DFT results

With MVS, we obtain for the (11-20) surface of Zr3N2 (R3m) (9.6 Å film) a work function of 3.31 eV. Calculations on the (110) face of Mg4ScZn5 (P4/mmm) (9.2-Å-thick slab) with LDA (remark: doubtful: the cells may differ in a second way, such as a distortion that only some of them made, so their differences needn't come from the stated change) yield a work function of 3.93 eV. Calculations on a sheet of TaPtS2Se2 (Cm) (3 layers) with HSE06+D3(BJ) (remark: doubtful) yield a work function of 4.71 eV. Calculations on the (10-10) surface of Mg4IrRh3 (R-3m) (3.8 Å film) with HSE06 yield a work function of 3.15 eV. With r2SCAN+SOC, we obtain for the (101) face of Ga4ScTi2 (I4/mmm) (4.2-Å-thick slab) a work function of 4.41 eV. With r2SCAN, we obtain for the (110) surface of TiRuFeGe (F-43m) (4.2 Å film) (remark: doubtful) a work function of 4.08 eV. Calculations on the (101) face of Al4CoGe2Y2 (I4/mmm) (8.0-Å-thick slab) with vdW-DF-C09 yield a work function of 3.70 eV. With PBEsol, we obtain for the (11-20) surface of CaRuO3 (R-3c) (5.5 Å film) a work function of 4.64 eV. Calculations on a (11-20) thin film of palladium monotelluride (thickness ≈ 10 Å) with HSE06 (remark: doubtful: this k-mesh is coarse for a metal) yield a work function of 4.74 eV. With r2SCAN+SOC, we obtain for the (100) surface of HfZrZn4 (Immm) (8.5 Å film) a work function of 4.50 eV. Calculations on the (0001) face of Co3Nb (R-3m) (8.2-Å-thick slab) with PBEsol yield a work function of 4.93 eV. With PBEsol, we obtain for the (010) face of vanadium dioxide (P-1) (10.0-Å-thick slab) a work function of 4.77 eV. As measured, VO2 (P21/c) has a work function of 4.81 eV.